Simulation summary

amorphous InGaZnO4 quenched at 270 K/ps, Zn atom (neighbours O at 1.87, 1.98, 2.04 and 2.31 Å; nearest metal Zn at 2.77 Å; 2.53 Å from the defect) at interstitial H (charge +1; as a hydroxyl; nearest metals Ga at 2.3 Å, Zn at 2.5 Å, Zn at 2.6 Å, Ga at 2.6 Å and Zn at 2.8 Å) by LAK on r²SCAN geometries (remark: such values missed their lab check; a learned potential made the glass; includes a lasting rearrangement of the glass) -> ⁶⁷Zn quadrupolar coupling constant C_Q 32.4 MHz, EFG asymmetry parameter η 0.82